Calculated properties

crystal	symmetry	functional	result
orthorhombic Cu4Ti3Si4	Immm, No. 71	r2SCAN meta-GGA	density 5.69 g/cm³; energy above competing phases 21 meV/atom; cohesive energy 4.85 eV/atom; states at Fermi level 0.42 per eV per atom
monoclinic SbOCl7	Cm, No. 8	r2SCAN+D4	density 2.58 g/cm³
Zr5MnAl3	P63/mcm	r2SCAN meta-GGA	density 5.48 g/cm³; cohesive energy 5.07 eV/atom; states at Fermi level 0.764 per eV per atom
orthorhombic CoKCl3	Pnma, No. 62	r2SCAN+U	density 2.95 g/cm³; energy above competing phases 25 meV/atom